Calculated properties

MoO3 (space group Pc, monoclinic) by r²SCAN => hole effective mass at 16° from the c* axis 2.0 m_e, hole effective mass along the b axis 3.1 m_e, hole mass 16° off the a-axis 4.0 m_e
YCoF7 (space group P2_1/c, monoclinic) by r2SCAN+U => splitting between the top valence band and the next same-spin band 0.00 eV
Zr2Ta3Si4 (space group P2_1/c, monoclinic) by r²SCAN => shear modulus G 122 GPa, Young's modulus (Y) 302 GPa, Poisson's ratio 0.23, crystal density 9.36 g cm⁻³, bulk modulus 189 GPa, A^U 0.07
Cs3NaAg2F9 (space group P-3m1, trigonal) by r²SCAN => conduction-band effective mass 3.30 m_e